Simulation summary

The band of the antisymmetric Hf-Cl stretch of Cl bonded to Hf (mixed with the torsion of OH bonded to Si; one mode per cell) at the reacting site before the step O-HfCl3* + H2 → O-HfHCl2* + HCl (earlier: HfCl4 binds at O-H and loses Cl as HCl) on α-cristobalite SiO2(101) slab bearing 4.9 single silanols (≡Si-OH) per square nanometer of surface (1.6 nm² cell) was studied in PBEsol (remark: such values missed their lab check in r2SCAN+rVV10; less sure, as it couples to atoms that were held), where its band position (harmonic approximation) equals 368 cm⁻¹.